Compound	Space group	Functional	Remark	Energy of mixing from GaIn4N5 and GaIn4As5 in the Imm2 structure [meV/atom]
GaIn₄As₄N	Imm2	DFT-HSE06	doubtful: the cell and its end members may not have kept one structure	153.3